Simulation summary

Within r²SCAN+rVV10, AlN(10-10), with one OH on each top Al and one H on each top N, after adsorbing 1.1 HCl per nm² (periodic surface cell, 0.93 nm² in area) (remark: the starting surface has a lower form) is found to have a vacuum-referenced VBM of the slab's upper half of -7.29 eV and a conduction band minimum of the slab's upper half relative to vacuum of -2.17 eV. Within HSE06//r²SCAN+rVV10, initially bare monoclinic HfO2(-111), after replacing 5.3 O per nm² by S (1.31 nm² cell) is found to have a vacuum-referenced VBM of the slab's upper half of -6.94 eV and a conduction band minimum of the slab's upper half relative to vacuum of -3.56 eV.